formula, symmetry, case, functional, remark, formation energy [eV/atom]
Ba2EuCu6Al3, C2/m, -, DFT (PBEsol), -, -0.20
Ti4CoSn, P4/mcc, -, DFT (PBEsol), -, -0.22
KScTeS, C2/m, -, r2SCAN meta-GGA, -, -1.71
LaFe2C2, Fddd, -, DFT (PBEsol), -, -0.31
CsPbInCl6, P312, -, DFT (PBEsol), -, -1.41
VPd, Pnma, -, r2SCAN meta-GGA, -, -0.14
TiGe2, P6222, -, GAM, doubtful: it includes the strain energy of another functional's geometry, -0.51
ScSbSe3, R3m, "freestanding sheet, layer number N = 1", r²SCAN+D3(BJ), -, -1.04